According to r2SCAN+rVV10, B2H6 adsorbed on Ir(111), with a quarter layer of O in fcc hollows (2×2) (coverage 0.98 per nm², intact) (remark: at best metastable, as a reacted form is lower in r2SCAN+rVV10) has a shortest nonbonded distance from adsorbate H to surface Ir of 2.61 Å and a largest change in B-H bond length on adsorption of 0.012 Å.